ZnCd$_3$Se$_2$Te$_2$ (space group Amm2, no. 38) by DFT-r2SCAN → unit-cell edge length a 4.390 Å, b 8.866 Å, unit-cell edge length c 12.45 Å
SnCs$_2$Cl$_3$Br(100) surface (space group I4mm, no. 107), 11.0 Å film by PBEsol+D3 → theoretical direct gap E$_g$,dir 2.306 eV
L12 Rh$_3$Ta, Pd$_\text{Rh}$ center, 1 in 24 by DFT-PBEsol → electronic density of states near the Fermi level (within about 0.4 eV) 0.615 states/eV per atom
Ni$_4$CaB (space group P6/mmm, no. 191), Ga$_\text{B}$ center, 1 in 6 by DFT-HSE06 (remark: doubtful: it includes the strain energy of another functional's geometry) → energy of substitution 1.3 eV
Sn$_2$Au$_2$PdSb$_2$ (space group C2/m, no. 12) by PET-OMat-S (machine-learned potential) → V/N 24 Å³/atom
CuFe$_2$Zr$_3$, (110) surface slab, about 9 Å thick, with Au for the outermost Cu by WC → work function φ 3.6 eV
lautite (CuAsS) by r2SCAN+SOC → electronic density of states near the Fermi level (within about 0.4 eV) 0.073 states/eV per atom
Ni$_4$Pd$_4$Rh, (100) surface slab, about 8 Å thick (on the ordered crystal's own axes), with Co for the outermost Ni by DFT-HSE06 → theoretical band-gap energy 0.0 eV
Cu$_2$Ti$_3$O(001) surface (space group P4$_1$32, no. 213), 10.0 Å film by r2SCAN+rVV10 → electronic density of states near the Fermi level (within about 0.2 eV) 0.920 states/eV per atom
GaInSe$_2$ (space group Imm2, no. 44), 2D sheet, 2 layers by rev-vdW-DF2 → theoretical band-gap energy 1.0 eV
NiLa$_2$GeO$_6$ (space group C2/m, no. 12), In$_\text{Ge}$ center, 1 in 4 by r2SCAN+rVV10 (remark: not the ground state) → M$_{tot}$ per cell 7 Bohr magnetons, maximum spin magnetic moment on a single atom 1.625 Bohr magnetons
AuTa$_2$(010) surface (space group Fmmm, no. 69), 10.6 Å film by HSEsol → work function φ 4.6 eV